DFT results

Calculations on the (010) surface of CaIrO3 (Pnma) (slab: large) with RPBE yield a NH₃ adsorption energy (RPBE) of -1.28 eV.
With DFT-PBEsol, we obtain for Co₄GaGe₃ (R3) an average surface energy of the equilibrium crystal shape of 1.751 J m⁻², a flatness of the Wulff construction of 1, an elongation of the crystal's equilibrium form of 1, a sphericity of the Wulff shape of 0.96 and a formation energy of a 5 nm nanoparticle of -0.140 eV/atom.